Calculated properties

crystal; symmetry; system; method; reflectance (589 nm) [%]; real refractive index (589 nm); optical extinction coefficient at a wavelength of 589 nm; real refractive index (193 nm); optical extinction coefficient at a wavelength of 193 nm
Pd2In3; P-3m1; -2.4% biaxial strain in the (0001) plane; DFT-r2SCAN; 59.17; 2.606; 3.539; 1.181; 1.858